DFT results

Compound & Space group & Case & Functional & Remark & Ionization energy [eV] \\
\hline
hexagonal Gd2O2S & P-3m1 & (10-11) surface, 11.8 Å film & PBEsol & - & 2.1 \\
Mo2STe3 & C2/m & sheet, 1 layer & r²SCAN & doubtful & 5.4 \\